Ta4GeC2P (space group P-6m2) by PET-OMAD-S (machine-learned potential) → formation energy -0.71 eV/atom
In₂Al₅Sb₇ (space group R3m), on the lattice of In2Ga5Sb7 by DFT-PBEsol → calculated min. direct gap 0.607 eV
TaNb3Pt (space group Cm) by PET-OMat-S (machine-learned potential) → cell volume per atom 17.7 A^3/atom
ordered AgIn₀.₅Ga₀.₅SeTe (space group C2), +3% biaxial strain in the (001) plane by DFT-HSE06 → cell volume per atom 30.6 A^3/atom
ordered K₀.₅Cs₀.₅LiS (space group P4mm) by DFT-PBEsol → cell volume per atom 23.8 A^3/atom
ScCu₅ (space group F4̄3m) by DFT (LDA) → cell volume per atom 12.6 A^3/atom
Y₂Ir₂Li (space group Immm) by PET-OMat-S (machine-learned potential) → cell volume per atom 19.9 A^3/atom
Ba2CN2I2 (space group C2/m) by DFT-r2SCAN → wavenumber of the lowest-lying optical phonon at the Brillouin zone centre (negative if imaginary) 55.15 cm^-1, average κL at 300 K 1.005 W m-1 K-1, isotropic average of the lattice thermal conductivity tensor at 300 K in the absence of isotopic disorder 1.004 W m-1 K-1